Simulation summary

Compound	Space group	Case	Functional	Remark	γ$_{surf}$ [J m⁻²]
ε-Hf$_{3}$N$_{2}$	-	(01$\bar{1}$8) facet	r2SCAN+rVV10	-	2.5
GaSb15Br48	Cm	(13-1) surface	r2SCAN+rVV10	-	0.2
Mg3 O4 Sc1	Pm$\bar{3}$m, cubic	(211) facet	r2SCAN	-	0.3
Cu2 Gd1 Li1 Sb2	P3m1, trigonal	(01$\bar{1}$3) facet	r2SCAN	-	0.7
Bi2TeS2	R3m	(0001) surface	r2SCAN+rVV10	-	0.2
Ac1 Al1 Ca1	P6$_{3}$/mmc, hexagonal	(10$\bar{1}$2) facet	r2SCAN	-	0.9
Co2 Ir1 Sc5	I4/mcm, tetragonal	(101) facet	r2SCAN	-	1.5
Au3 Pb2	Fdd2, orthorhombic	(110) facet	r2SCAN+rVV10	-	0.7
Fe1 Ga1 La2 O6	P2$_{1}$/c, monoclinic	(211) facet	r2SCAN+U	perhaps lowered by a distortion	1.2
Ca1 O16 Se16 Zn31	C2, monoclinic	(11$\bar{1}$) facet	r2SCAN	-	0.6
Cu1 Dy1 Sn1	P6$_{3}$mc, hexagonal	(10$\bar{1}$2) facet	r2SCAN	-	1.2
weberite-type cadmium pyroantimonate	-	(110) facet	r2SCAN	-	1.3
YPt5	P6/mmm	(20-21) surface	r2SCAN	-	1.6
Cu3 La3 Pd2	P$\bar{6}$2m, hexagonal	(10$\bar{1}$0) facet	r2SCAN	-	0.9
As1 Ce1 Pd5	R$\bar{3}$, rhombohedral	(10$\bar{1}$4) facet	r2SCAN	-	1.4
Fe1 Sc1 Si1	Pnma, orthorhombic	(201) facet	r2SCAN	-	2.0